Calculated properties

Sc4PAsBi2 in P2/m by rVV10 -> N(E) within ~0.2 eV of E$_F$ 0.358 states/eV per atom
PtSr$_2$Se in P4/mmm by r²SCAN -> volume per atom 30.0 Å³/atom
SnLiP in P6$_3$mc by GGA-PBEsol (remark: without LO-TO splitting) -> highest Γ-point phonon frequency 302 cm-1
LiCs$_2$Sb in F-43m by DFT-LDA -> hole effective mass m$_h$* harmonically averaged over directions 0.694 m₀
La3YO in Pm-3m, at 1 GPa by HSE (remark: without LO-TO splitting) -> highest Γ-point phonon frequency 274 cm-1
Zn$_2$AuMg in I4/mmm by PET-MAD-S 1.6 (machine-learned potential) -> volume per atom 15.8 Å³/atom
WRh4 in I4/m by GGA-PBEsol -> N(E) within ~0.2 eV of E$_F$ 1.170 states/eV per atom, modulus of rigidity (Hill average) 156.0 GPa, Young's modulus (Voigt–Reuss–Hill average) 400.4 GPa, elastic tensor component C$_{11}$ 494.7 GPa, elastic tensor component C$_{12}$ 186.3 GPa, elastic tensor component C$_{13}$ 239.7 GPa
SnHg$_2$SiAs$_4$ in I-4, (001) plane strained biaxially by -1% by r2SCAN+rVV10 -> total energy per atom referenced to zero strain 1.253 meV per atom, half-trace of the in-plane stress tensor (compression negative) -0.787 GPa
K3Sc2AlSb3H3 in R3 by GGA-PBEsol -> volume per atom 27.3 Å³/atom
Lu$_2$OSeF$_2$ in R-3m, +2% biaxial strain in (11-20), no Poisson relaxation by r²SCAN (remark: without LO-TO splitting) -> highest Γ-point phonon frequency 528 cm-1
ZnYSi in I4$_1$md, lattice fixed to that of LaZnSi by r²SCAN -> resistivity ρ at 300 K 43.8 μΩ cm
AlZnPdTi in F-43m by r²SCAN -> volume per atom 14.8 Å³/atom